crystal  case  method  remark  lower limit of log10 of the uptake rate on Ru(0001) over that on SiOCH (150 °C)  upper limit of log10 of the uptake rate on Ru(0001) over that on SiOCH (150 °C)
bare Ru(0001) versus methylated amorphous SiO2 (a model of SiOCH), with 2.8 Si-CH3 and 1.4 OH per nm²  initial uptake of bis(ethylcyclopentadienyl)ruthenium after the inhibitor hexamethyldisilazane (100 Pa; a layer with a one-molecule gap in each cell wherever it stays, which leaves SiOCH with none), precursor at 10 Pa  transition-state theory on optB88-vdW//r²SCAN+rVV10 (no better than guessing on published processes)  r2SCAN+rVV10 missed its lab check on sticking probabilities; first steps on ideal surfaces, not a film's selectivity; one patch of a glass that a learned potential made; the limits are for a further step that takes 1 s or no time; the slab may have a lower form; this approach missed its lab check on selectivity; uptake on Ru(0001) may be too high; uptake on SiOCH may be too high  14.4  18.1